PBEsol on HSE06 geometries run on rocksalt MgO, complex of a sodium substitutional on magnesium and a gallium substitutional on magnesium, charge -1, spin 1/2, about C2v symmetry, nucleus: Mg with 6 O at 2.07 to 2.14 Å, 4.15 Å from the atom with the most spin, mean of 2 alike (remark: this charge is never the stable one) finished: ²⁵Mg quadrupolar coupling constant CQ = -1.35 MHz, Voronoi spin population of the atom = 0.010 electrons